With MS-B86bl, we obtain for CdSb2 (space group I4122) an average volume per atom of 31.7 A^3/atom.

With DFT-PBEsol, we obtain for GaPdSc (space group P-6m2) (remark: without LO-TO splitting) a top zone-centre optical mode of 233 1/cm.

Calculations on Cu<sub>3</sub>PbSe<sub>2</sub>Te<sub>2</sub> (space group Fmm2) with rMS-RPBEl yield an electronic DOS in a window of about ±0.2 eV centered on the Fermi energy of 0.500 states/eV per atom.

Calculations on MoNi<sub>2</sub>W<sub>5</sub> (space group P-4m2) with HSEsol yield an electronic DOS in a window of about ±0.2 eV centered on the Fermi energy of 0.740 states/eV per atom.

Calculations on Al<sub>2</sub>In<sub>2</sub>STe<sub>3</sub> (space group P3m1) (+2% (0001) biaxial strain, out-of-plane dimension fixed) with r²SCAN+D3(BJ) yield a direction-averaged hole mass m<sub>h</sub> (harmonic mean) of 0.295 m_0, an energy relative to the unstrained structure of 6.715 meV/atom and an average in-plane stress (σ<sub>xx</sub> + σ<sub>yy</sub>)/2 (tensile > 0) of 1.678 GPa.

With PET-OMAD-S (machine-learned potential), we obtain for Pb4SSe3 (space group Cmmm) a lowest optical phonon frequency at Γ (imaginary shown as negative) of 25.58 1/cm.

With DFT-PBEsol, we obtain for SrZrO<sub>3</sub> (strontium zirconium trioxide) (space group Cmcm) ([100], [001] shear strain component = +1.8%) an energy relative to the unstrained structure of 1.145 meV/atom and a shearing stress of 1.497 GPa.

With DFT-r2SCAN, we obtain for InScN2 (space group Pmc21) (on the lattice of InGaN2) a direction-averaged hole mass m<sub>h</sub> (harmonic mean) of 1.449 m_0, a shear modulus (VRH average) of 34.49 GPa, a Hill Young's modulus E<sub>H</sub> of 98.46 GPa, a ν<sub>VRH</sub> of 0.427 and an isotropic aggregate V<sub>P</sub> of 6.831 km/s.